Calculated properties

With vdW-DF-cx, we obtain for monoclinic Hf2Se8SnZr (space group C2/m) an enthalpy of formation of -1.11 eV per atom.
Calculations on monoclinic Ba2Cd2Cu2S5 (space group C2/m) with HSE06 hybrid DFT yield a bulk modulus B of 46 GPa.
With DFT (PBEsol), we obtain for Na2InBiBr6 (space group R3) a volume per atom of 33.2 Å³/atom.
Calculations on trigonal AgCl6KMn (space group P312) with r2SCAN+rVV10 yield a net spin moment of 0.33 μB/atom.
Calculations on monoclinic AlGa4In3P8 (space group Pm) (applied [100]–[010] shear of +4.5%) with DFT-LDA yield a hole eff. mass (directional harmonic avg.) of 0.186 m0.
With r2SCAN meta-GGA, we obtain for LiLuS2 (space group R-3m) (-3% biaxial strain in the (0001) plane) an average electron effective mass of 0.42 m0.
With r2SCAN meta-GGA, we obtain for orthorhombic STe2Zn3 (space group Imm2) an enthalpy of formation of -0.67 eV per atom.
Calculations on monoclinic Al8As4GaInP6 (space group Pm) ((001) biaxial strain, ε = -0.75%) with HSE06 hybrid DFT yield a volume per atom of 21.6 Å³/atom.
With LDA+U, we obtain for trigonal CCl2La2 (space group P-3m1) a wavenumber of the lowest-lying optical phonon at the Brillouin zone centre (negative if imaginary) of -150.8 cm^-1.
Calculations on monoclinic Hf2O8SiTi (space group P2/m) with DFT-LDA (remark: doubtful: it includes the strain energy of another functional's geometry) yield an enthalpy of formation of -3.42 eV per atom.
With DFT (PBEsol), we obtain for NiAs-type ScTe (uniaxially strained by -1.6% along [11-20]) an electronic density of states near the Fermi level (within about 0.2 eV) of 0.810 states/eV per atom, a mean Fermi velocity ⟨v_F⟩ of 3.150 10⁵ m/s, a strain energy E_s of 1.601 meV/atom and an axial stress under uniaxial loading (tensile positive) of -1.140 GPa.
Calculations on tetragonal S3SeSn2Sr2 (space group I4/mmm) with r2SCAN meta-GGA yield a volume per atom of 26.9 Å³/atom.
With HSE06 hybrid DFT, we obtain for rhombohedral BaISbSr (space group R3m) a unit-cell edge length a of 4.968 Å, a lattice constant c of 24.35 Å, a mass per unit volume of 4.533 g/cm3 and an average nearest-neighbor distance of 3.408 Å.
With HSE06 hybrid DFT, we obtain for tetragonal Ru2WZn (space group P4/mmm) a bulk modulus B of 245 GPa.
Calculations on monoclinic Ge2Si7Sn3 (space group Cm) (uniaxially strained by +1.2% along [001]) with r2SCAN meta-GGA yield an electronic density of states near the Fermi level (within about 0.4 eV) of 0.087 states/eV per atom, a strain energy E_s of 1.016 meV/atom and an axial stress under uniaxial loading (tensile positive) of 1.139 GPa.
With MACE-MPA-0 (machine-learned potential), we obtain for Sc4ZrAg (space group P4/mmm) (+1.6% biaxial strain in the (001) plane) a strain energy E_s of 2.285 meV/atom and an average in-plane stress (tensile positive) of 0.984 GPa.
With PET-MAD-S 1.6 (machine-learned potential), we obtain for tetragonal Ba2CdF6 (space group I4/mmm) an enthalpy of formation of -3.58 eV per atom.
With HSE06 hybrid DFT, we obtain for tetragonal Al3CoCu2 (space group P4/mmm) (remark: doubtful: it includes the strain energy of another functional's geometry) an enthalpy of formation of -0.36 eV per atom.
With r2SCAN meta-GGA, we obtain for tetragonal Fe3MnNi12 (space group P4/mmm) (constrained to the MnPd3Ni12 lattice) a net spin moment of 1.38 μB/atom.
With DFT (PBEsol), we obtain for Co7Fe (space group Imm2) a net spin moment of 1.66 μB/atom.
Calculations on Tl2VSCl5 (space group I4mm) (+3% biaxial strain in the (001) plane, other dimensions held) with PET-OMat-S (machine-learned potential) yield a strain energy E_s of 3.421 meV/atom and an average in-plane stress (tensile positive) of 0.581 GPa.
With rVV10, we obtain for tetragonal CSe2 (space group P42/mnm) (pressurized to 2 GPa) (remark: without LO-TO splitting) a maximum zone-center phonon frequency (no LO-TO splitting) of 1229 cm^-1.
Calculations on cubic Ba2GaO6Ta (space group Fm-3m) with DFT (PBEsol) yield a volume per atom of 13.0 Å³/atom.
With r2SCAN meta-GGA, we obtain for monoclinic Ag6CsRbTe4 (space group C2/m) (uniaxially strained by -1.6% along [001]) a strain energy E_s of 0.414 meV/atom and an axial stress under uniaxial loading (tensile positive) of -0.213 GPa.